Simulation summary

In6Ni4La (space group I-42m), (001) surface plane, 9.5 Å film by PBEsol -> workfunction 4.3 eV
Ba2In5Al3 (space group P-4m2) by r2SCAN -> N(E) within ~0.4 eV of E_F 0.260 states/eV per atom
H3CuZnO3Cl (space group P21/m), neutral H interstitial, 36-atom cell, from the pure elements by r2SCAN -> formation energy 0.5 eV
Ru2TaTi (space group Cmmm), neutral missing tantalum atom (V_Ta) (next to 8 Ru, 4 Ta and 2 Ti), 24-atom cell, from the pure elements by r2SCAN+SOC -> formation energy 1.2 eV